braunite (Mn$_7$SiO$_{12}$)
functional: r2SCAN+U
remark: without scattering by spins
lattice thermal conductivity along a at 300 K by the Boltzmann equation in r2SCAN+U: 2.93 W/(m K)
lattice thermal conductivity along b at 300 K by the Boltzmann equation in r2SCAN+U: 2.93 W/(m K)
lattice thermal conductivity along c at 300 K by the Boltzmann equation in r2SCAN+U: 3.10 W/(m K)
lattice thermal conductivity in its best direction at 300 K by the Boltzmann equation in r2SCAN+U: 3.10 W/(m K)
mean lattice thermal conductivity with one isotope of each element at 300 K by the Boltzmann equation in r2SCAN+U: 2.98 W/(m K)

Sm$_2$MnTiO$_6$ (P2$_1$/c)
functional: r2SCAN+U
remark: without scattering by spins
lattice thermal conductivity along a at 300 K by the Boltzmann equation in r2SCAN+U: 3.85 W/(m K)
lattice thermal conductivity along b at 300 K by the Boltzmann equation in r2SCAN+U: 3.71 W/(m K)
lattice thermal conductivity along c at 300 K by the Boltzmann equation in r2SCAN+U: 3.74 W/(m K)
lattice thermal conductivity in its best direction at 300 K by the Boltzmann equation in r2SCAN+U: 3.94 W/(m K)
mean lattice thermal conductivity with one isotope of each element at 300 K by the Boltzmann equation in r2SCAN+U: 3.83 W/(m K)

CaMn$_2$O$_4$ (Pbcm)
functional: r2SCAN+U
remark: without scattering by spins
lattice thermal conductivity along a at 300 K by the Boltzmann equation in r2SCAN+U: 5.15 W/(m K)
lattice thermal conductivity along b at 300 K by the Boltzmann equation in r2SCAN+U: 5.30 W/(m K)
lattice thermal conductivity along c at 300 K by the Boltzmann equation in r2SCAN+U: 7.48 W/(m K)
lattice thermal conductivity in its best direction at 300 K by the Boltzmann equation in r2SCAN+U: 7.48 W/(m K)
mean lattice thermal conductivity with one isotope of each element at 300 K by the Boltzmann equation in r2SCAN+U: 6.01 W/(m K)

AgNiF$_5$ (C2/c)
functional: r2SCAN+U
remark: without scattering by spins
lattice thermal conductivity along a at 300 K by the Boltzmann equation in r2SCAN+U: 2.26 W/(m K)
lattice thermal conductivity along b at 300 K by the Boltzmann equation in r2SCAN+U: 2.65 W/(m K)
lattice thermal conductivity along c at 300 K by the Boltzmann equation in r2SCAN+U: 2.21 W/(m K)
lattice thermal conductivity in its best direction at 300 K by the Boltzmann equation in r2SCAN+U: 2.65 W/(m K)
mean lattice thermal conductivity with one isotope of each element at 300 K by the Boltzmann equation in r2SCAN+U: 2.22 W/(m K)

NaNiIO$_6$ (P312)
functional: r2SCAN+U
lattice thermal conductivity along a at 300 K by the Boltzmann equation in r2SCAN+U: 18.74 W/(m K)
lattice thermal conductivity along b at 300 K by the Boltzmann equation in r2SCAN+U: 18.74 W/(m K)
lattice thermal conductivity along c at 300 K by the Boltzmann equation in r2SCAN+U: 1.59 W/(m K)
lattice thermal conductivity in its best direction at 300 K by the Boltzmann equation in r2SCAN+U: 18.74 W/(m K)
free path beyond which half of the heat is carried at 300 K by the Boltzmann equation in r2SCAN+U: 39.2 nm
mean lattice thermal conductivity with one isotope of each element at 300 K by the Boltzmann equation in r2SCAN+U: 13.10 W/(m K)

Ra$_2$CrNbO$_6$ (P6$_3$/mmc)
functional: r2SCAN+U
remark: without scattering by spins
lattice thermal conductivity along a at 300 K by the Boltzmann equation in r2SCAN+U: 4.41 W/(m K)
lattice thermal conductivity along b at 300 K by the Boltzmann equation in r2SCAN+U: 4.41 W/(m K)
lattice thermal conductivity along c at 300 K by the Boltzmann equation in r2SCAN+U: 4.73 W/(m K)
lattice thermal conductivity in its best direction at 300 K by the Boltzmann equation in r2SCAN+U: 4.73 W/(m K)
mean lattice thermal conductivity with one isotope of each element at 300 K by the Boltzmann equation in r2SCAN+U: 4.54 W/(m K)

MnVSbO$_6$ (Pbcn)
functional: r2SCAN+U
remark: without scattering by spins
lattice thermal conductivity along a at 300 K by the Boltzmann equation in r2SCAN+U: 7.44 W/(m K)
lattice thermal conductivity along b at 300 K by the Boltzmann equation in r2SCAN+U: 4.13 W/(m K)
lattice thermal conductivity along c at 300 K by the Boltzmann equation in r2SCAN+U: 11.12 W/(m K)
lattice thermal conductivity in its best direction at 300 K by the Boltzmann equation in r2SCAN+U: 11.12 W/(m K)
mean lattice thermal conductivity with one isotope of each element at 300 K by the Boltzmann equation in r2SCAN+U: 7.60 W/(m K)

MnSnF$_6$ (R-3)
functional: r2SCAN+U
remark: without scattering by spins
lattice thermal conductivity along a at 300 K by the Boltzmann equation in r2SCAN+U: 3.18 W/(m K)
lattice thermal conductivity along b at 300 K by the Boltzmann equation in r2SCAN+U: 3.18 W/(m K)
lattice thermal conductivity along c at 300 K by the Boltzmann equation in r2SCAN+U: 4.49 W/(m K)
lattice thermal conductivity in its best direction at 300 K by the Boltzmann equation in r2SCAN+U: 4.49 W/(m K)
mean lattice thermal conductivity with one isotope of each element at 300 K by the Boltzmann equation in r2SCAN+U: 3.63 W/(m K)

BiMnInO5 (Pbam)
functional: r2SCAN+U
remark: without scattering by spins
lattice thermal conductivity along a at 300 K by the Boltzmann equation in r2SCAN+U: 3.41 W/(m K)
lattice thermal conductivity along b at 300 K by the Boltzmann equation in r2SCAN+U: 2.82 W/(m K)
lattice thermal conductivity along c at 300 K by the Boltzmann equation in r2SCAN+U: 5.75 W/(m K)
lattice thermal conductivity in its best direction at 300 K by the Boltzmann equation in r2SCAN+U: 5.75 W/(m K)
mean lattice thermal conductivity with one isotope of each element at 300 K by the Boltzmann equation in r2SCAN+U: 4.01 W/(m K)

CuTi2O5 (C2/c)
functional: r2SCAN+U
remark: without scattering by spins
lattice thermal conductivity along a at 300 K by the Boltzmann equation in r2SCAN+U: 5.07 W/(m K)
lattice thermal conductivity along b at 300 K by the Boltzmann equation in r2SCAN+U: 4.85 W/(m K)
lattice thermal conductivity along c at 300 K by the Boltzmann equation in r2SCAN+U: 6.71 W/(m K)
lattice thermal conductivity in its best direction at 300 K by the Boltzmann equation in r2SCAN+U: 6.72 W/(m K)
mean lattice thermal conductivity with one isotope of each element at 300 K by the Boltzmann equation in r2SCAN+U: 5.46 W/(m K)

Zn$_3$CoFe$_8$O$_{16}$ (P-4m2)
functional: r2SCAN+U
remark: without scattering by spins
lattice thermal conductivity along a at 300 K by the Boltzmann equation in r2SCAN+U: 19.77 W/(m K)
lattice thermal conductivity along b at 300 K by the Boltzmann equation in r2SCAN+U: 19.77 W/(m K)
lattice thermal conductivity along c at 300 K by the Boltzmann equation in r2SCAN+U: 19.70 W/(m K)
lattice thermal conductivity in its best direction at 300 K by the Boltzmann equation in r2SCAN+U: 19.77 W/(m K)
mean lattice thermal conductivity with one isotope of each element at 300 K by the Boltzmann equation in r2SCAN+U: 19.95 W/(m K)

Mg$_{14}$ZnVO$_{16}$ (P4/mmm)
functional: r2SCAN+U
remark: without scattering by spins
lattice thermal conductivity along a at 300 K by the Boltzmann equation in r2SCAN+U: 25.28 W/(m K)
lattice thermal conductivity along b at 300 K by the Boltzmann equation in r2SCAN+U: 25.28 W/(m K)
lattice thermal conductivity along c at 300 K by the Boltzmann equation in r2SCAN+U: 28.34 W/(m K)
lattice thermal conductivity in its best direction at 300 K by the Boltzmann equation in r2SCAN+U: 28.34 W/(m K)
mean lattice thermal conductivity with one isotope of each element at 300 K by the Boltzmann equation in r2SCAN+U: 27.49 W/(m K)

α-NaFeO2 (R-3m)
functional: r2SCAN+U
remark: without scattering by spins
lattice thermal conductivity along a at 300 K by the Boltzmann equation in r2SCAN+U: 13.79 W/(m K)
lattice thermal conductivity along b at 300 K by the Boltzmann equation in r2SCAN+U: 13.79 W/(m K)
lattice thermal conductivity along c at 300 K by the Boltzmann equation in r2SCAN+U: 7.44 W/(m K)
lattice thermal conductivity in its best direction at 300 K by the Boltzmann equation in r2SCAN+U: 13.79 W/(m K)
mean lattice thermal conductivity with one isotope of each element at 300 K by the Boltzmann equation in r2SCAN+U: 11.70 W/(m K)

CoFeO(PO$_4$) (Pnma)
functional: r2SCAN+U
remark: without scattering by spins
lattice thermal conductivity along a at 300 K by the Boltzmann equation in r2SCAN+U: 2.80 W/(m K)
lattice thermal conductivity along b at 300 K by the Boltzmann equation in r2SCAN+U: 5.05 W/(m K)
lattice thermal conductivity along c at 300 K by the Boltzmann equation in r2SCAN+U: 2.95 W/(m K)
lattice thermal conductivity in its best direction at 300 K by the Boltzmann equation in r2SCAN+U: 5.05 W/(m K)
mean lattice thermal conductivity with one isotope of each element at 300 K by the Boltzmann equation in r2SCAN+U: 3.62 W/(m K)

Cr5(PO4)4 (P-1)
functional: r2SCAN+U
remark: without scattering by spins
lattice thermal conductivity along a at 300 K by the Boltzmann equation in r2SCAN+U: 3.68 W/(m K)
lattice thermal conductivity along b at 300 K by the Boltzmann equation in r2SCAN+U: 3.69 W/(m K)
lattice thermal conductivity along c at 300 K by the Boltzmann equation in r2SCAN+U: 3.17 W/(m K)
lattice thermal conductivity in its best direction at 300 K by the Boltzmann equation in r2SCAN+U: 4.11 W/(m K)
mean lattice thermal conductivity with one isotope of each element at 300 K by the Boltzmann equation in r2SCAN+U: 3.61 W/(m K)

spinel ZnCo$_2$O$_4$
functional: r2SCAN+U
lattice thermal conductivity along a at 300 K by the Boltzmann equation in r2SCAN+U: 61.66 W/(m K)
lattice thermal conductivity along b at 300 K by the Boltzmann equation in r2SCAN+U: 61.66 W/(m K)
lattice thermal conductivity along c at 300 K by the Boltzmann equation in r2SCAN+U: 61.66 W/(m K)
lattice thermal conductivity in its best direction at 300 K by the Boltzmann equation in r2SCAN+U: 61.66 W/(m K)
free path beyond which half of the heat is carried at 300 K by the Boltzmann equation in r2SCAN+U: 247.9 nm
mean lattice thermal conductivity with one isotope of each element at 300 K by the Boltzmann equation in r2SCAN+U: 64.31 W/(m K)

ScMoO$_4$ (Pbcn)
functional: r2SCAN+U
remark: without scattering by spins
lattice thermal conductivity along a at 300 K by the Boltzmann equation in r2SCAN+U: 6.19 W/(m K)
lattice thermal conductivity along b at 300 K by the Boltzmann equation in r2SCAN+U: 7.03 W/(m K)
lattice thermal conductivity along c at 300 K by the Boltzmann equation in r2SCAN+U: 6.30 W/(m K)
lattice thermal conductivity in its best direction at 300 K by the Boltzmann equation in r2SCAN+U: 7.03 W/(m K)
mean lattice thermal conductivity with one isotope of each element at 300 K by the Boltzmann equation in r2SCAN+U: 6.58 W/(m K)

Gd$_3$Cu$_4$P$_4$O$_2$ (I4/mmm)
functional: r2SCAN+U
remark: without scattering by electrons or spins; metallic, and in good metals electrons carry most of the heat; the lattice part leaves out scattering by electrons, so may be too high
lattice thermal conductivity along a at 300 K by the Boltzmann equation in r2SCAN+U: 6.45 W/(m K)
lattice thermal conductivity along b at 300 K by the Boltzmann equation in r2SCAN+U: 6.45 W/(m K)
lattice thermal conductivity along c at 300 K by the Boltzmann equation in r2SCAN+U: 1.39 W/(m K)
lattice thermal conductivity in its best direction at 300 K by the Boltzmann equation in r2SCAN+U: 6.45 W/(m K)
mean lattice thermal conductivity with one isotope of each element at 300 K by the Boltzmann equation in r2SCAN+U: 4.81 W/(m K)

Mg$_2$VCl$_6$ (C2/m)
functional: r2SCAN+U+rVV10
remark: without scattering by spins
lattice thermal conductivity along a at 300 K by the Boltzmann equation in r2SCAN+U: 4.84 W/(m K)
lattice thermal conductivity along b at 300 K by the Boltzmann equation in r2SCAN+U: 11.20 W/(m K)
lattice thermal conductivity along c at 300 K by the Boltzmann equation in r2SCAN+U: 3.95 W/(m K)
mean lattice thermal conductivity with one isotope of each element at 300 K by the Boltzmann equation in r2SCAN+U: 7.39 W/(m K)
lattice thermal conductivity in r2SCAN+U with dispersion forces at 300 K in the best direction: 11.2 W/(m K)

CdNi$_2$O$_4$ (I4$_1$/amd)
functional: r2SCAN+U
remark: without scattering by spins
lattice thermal conductivity along a at 300 K by the Boltzmann equation in r2SCAN+U: 9.61 W/(m K)
lattice thermal conductivity along b at 300 K by the Boltzmann equation in r2SCAN+U: 9.61 W/(m K)
lattice thermal conductivity along c at 300 K by the Boltzmann equation in r2SCAN+U: 6.96 W/(m K)
lattice thermal conductivity in its best direction at 300 K by the Boltzmann equation in r2SCAN+U: 9.61 W/(m K)
mean lattice thermal conductivity with one isotope of each element at 300 K by the Boltzmann equation in r2SCAN+U: 8.89 W/(m K)

HfVO$_4$ (C2/m)
functional: r2SCAN+U
remark: without scattering by spins
lattice thermal conductivity along a at 300 K by the Boltzmann equation in r2SCAN+U: 6.90 W/(m K)
lattice thermal conductivity along b at 300 K by the Boltzmann equation in r2SCAN+U: 9.78 W/(m K)
lattice thermal conductivity along c at 300 K by the Boltzmann equation in r2SCAN+U: 6.03 W/(m K)
lattice thermal conductivity in its best direction at 300 K by the Boltzmann equation in r2SCAN+U: 9.78 W/(m K)
mean lattice thermal conductivity with one isotope of each element at 300 K by the Boltzmann equation in r2SCAN+U: 7.48 W/(m K)

LiFeF$_3$ (Cmc2$_1$)
functional: r2SCAN+U
remark: without scattering by spins
lattice thermal conductivity along a at 300 K by the Boltzmann equation in r2SCAN+U: 7.38 W/(m K)
lattice thermal conductivity along b at 300 K by the Boltzmann equation in r2SCAN+U: 3.05 W/(m K)
lattice thermal conductivity along c at 300 K by the Boltzmann equation in r2SCAN+U: 4.33 W/(m K)
lattice thermal conductivity in its best direction at 300 K by the Boltzmann equation in r2SCAN+U: 7.38 W/(m K)
mean lattice thermal conductivity with one isotope of each element at 300 K by the Boltzmann equation in r2SCAN+U: 4.93 W/(m K)

Sr$_2$Ni(SeO$_3$)$_3$ (P-1)
functional: r2SCAN+U
remark: without scattering by spins
lattice thermal conductivity along a at 300 K by the Boltzmann equation in r2SCAN+U: 1.19 W/(m K)
lattice thermal conductivity along b at 300 K by the Boltzmann equation in r2SCAN+U: 1.13 W/(m K)
lattice thermal conductivity along c at 300 K by the Boltzmann equation in r2SCAN+U: 1.39 W/(m K)
lattice thermal conductivity in its best direction at 300 K by the Boltzmann equation in r2SCAN+U: 1.39 W/(m K)
mean lattice thermal conductivity with one isotope of each element at 300 K by the Boltzmann equation in r2SCAN+U: 1.23 W/(m K)

La$_5$V$_2$O$_{12}$ (C2)
functional: r2SCAN+U
remark: without scattering by spins
lattice thermal conductivity along a at 300 K by the Boltzmann equation in r2SCAN+U: 2.50 W/(m K)
lattice thermal conductivity along b at 300 K by the Boltzmann equation in r2SCAN+U: 2.39 W/(m K)
lattice thermal conductivity along c at 300 K by the Boltzmann equation in r2SCAN+U: 2.01 W/(m K)
lattice thermal conductivity in its best direction at 300 K by the Boltzmann equation in r2SCAN+U: 2.65 W/(m K)
mean lattice thermal conductivity with one isotope of each element at 300 K by the Boltzmann equation in r2SCAN+U: 2.34 W/(m K)

Pr$_2$NiZrO$_6$ (P2$_1$/c)
functional: r2SCAN+U
remark: without scattering by spins
lattice thermal conductivity along a at 300 K by the Boltzmann equation in r2SCAN+U: 4.55 W/(m K)
lattice thermal conductivity along b at 300 K by the Boltzmann equation in r2SCAN+U: 3.79 W/(m K)
lattice thermal conductivity along c at 300 K by the Boltzmann equation in r2SCAN+U: 4.32 W/(m K)
lattice thermal conductivity in its best direction at 300 K by the Boltzmann equation in r2SCAN+U: 4.57 W/(m K)
mean lattice thermal conductivity with one isotope of each element at 300 K by the Boltzmann equation in r2SCAN+U: 4.23 W/(m K)

Sr$_2$Cu(AsO$_4$)$_2$ (C2/m)
functional: r2SCAN+U
remark: without scattering by spins
lattice thermal conductivity along a at 300 K by the Boltzmann equation in r2SCAN+U: 1.78 W/(m K)
lattice thermal conductivity along b at 300 K by the Boltzmann equation in r2SCAN+U: 1.90 W/(m K)
lattice thermal conductivity along c at 300 K by the Boltzmann equation in r2SCAN+U: 1.53 W/(m K)
lattice thermal conductivity in its best direction at 300 K by the Boltzmann equation in r2SCAN+U: 1.90 W/(m K)
mean lattice thermal conductivity with one isotope of each element at 300 K by the Boltzmann equation in r2SCAN+U: 1.76 W/(m K)

MnTa$_2$O$_6$ (P4$_2$/mnm)
functional: r2SCAN+U
remark: without scattering by spins
lattice thermal conductivity along a at 300 K by the Boltzmann equation in r2SCAN+U: 6.79 W/(m K)
lattice thermal conductivity along b at 300 K by the Boltzmann equation in r2SCAN+U: 6.79 W/(m K)
lattice thermal conductivity along c at 300 K by the Boltzmann equation in r2SCAN+U: 6.20 W/(m K)
lattice thermal conductivity in its best direction at 300 K by the Boltzmann equation in r2SCAN+U: 6.79 W/(m K)
mean lattice thermal conductivity with one isotope of each element at 300 K by the Boltzmann equation in r2SCAN+U: 6.60 W/(m K)

LaMnSbO6 (P312)
functional: r2SCAN+U
remark: without scattering by spins
lattice thermal conductivity along a at 300 K by the Boltzmann equation in r2SCAN+U: 9.22 W/(m K)
lattice thermal conductivity along b at 300 K by the Boltzmann equation in r2SCAN+U: 9.22 W/(m K)
lattice thermal conductivity along c at 300 K by the Boltzmann equation in r2SCAN+U: 7.19 W/(m K)
lattice thermal conductivity in its best direction at 300 K by the Boltzmann equation in r2SCAN+U: 9.22 W/(m K)
mean lattice thermal conductivity with one isotope of each element at 300 K by the Boltzmann equation in r2SCAN+U: 8.56 W/(m K)

Sc$_2$TiO$_5$ (Cmc2$_1$)
functional: r2SCAN+U
lattice thermal conductivity along a at 300 K by the Boltzmann equation in r2SCAN+U: 10.19 W/(m K)
lattice thermal conductivity along b at 300 K by the Boltzmann equation in r2SCAN+U: 8.36 W/(m K)
lattice thermal conductivity along c at 300 K by the Boltzmann equation in r2SCAN+U: 10.18 W/(m K)
lattice thermal conductivity in its best direction at 300 K by the Boltzmann equation in r2SCAN+U: 10.19 W/(m K)
free path beyond which half of the heat is carried at 300 K by the Boltzmann equation in r2SCAN+U: 52.7 nm
mean lattice thermal conductivity with one isotope of each element at 300 K by the Boltzmann equation in r2SCAN+U: 9.59 W/(m K)

Co$_2$P$_3$O$_{10}$ (P-1)
functional: r2SCAN+U
remark: without scattering by spins
lattice thermal conductivity along a at 300 K by the Boltzmann equation in r2SCAN+U: 1.13 W/(m K)
lattice thermal conductivity along b at 300 K by the Boltzmann equation in r2SCAN+U: 1.09 W/(m K)
lattice thermal conductivity along c at 300 K by the Boltzmann equation in r2SCAN+U: 1.32 W/(m K)
lattice thermal conductivity in its best direction at 300 K by the Boltzmann equation in r2SCAN+U: 1.60 W/(m K)
mean lattice thermal conductivity with one isotope of each element at 300 K by the Boltzmann equation in r2SCAN+U: 1.25 W/(m K)

Ga2Al2Sb2O9 (Pbam)
functional: r2SCAN+U
lattice thermal conductivity along a at 300 K by the Boltzmann equation in r2SCAN+U: 8.45 W/(m K)
lattice thermal conductivity along b at 300 K by the Boltzmann equation in r2SCAN+U: 9.22 W/(m K)
lattice thermal conductivity along c at 300 K by the Boltzmann equation in r2SCAN+U: 12.23 W/(m K)
lattice thermal conductivity in its best direction at 300 K by the Boltzmann equation in r2SCAN+U: 12.23 W/(m K)
free path beyond which half of the heat is carried at 300 K by the Boltzmann equation in r2SCAN+U: 116.8 nm
mean lattice thermal conductivity with one isotope of each element at 300 K by the Boltzmann equation in r2SCAN+U: 10.05 W/(m K)

Li2Ni3AlO6 (C2)
functional: r2SCAN+U
remark: without scattering by spins
lattice thermal conductivity along a at 300 K by the Boltzmann equation in r2SCAN+U: 11.27 W/(m K)
lattice thermal conductivity along b at 300 K by the Boltzmann equation in r2SCAN+U: 11.09 W/(m K)
lattice thermal conductivity along c at 300 K by the Boltzmann equation in r2SCAN+U: 9.52 W/(m K)
lattice thermal conductivity in its best direction at 300 K by the Boltzmann equation in r2SCAN+U: 11.27 W/(m K)
mean lattice thermal conductivity with one isotope of each element at 300 K by the Boltzmann equation in r2SCAN+U: 10.69 W/(m K)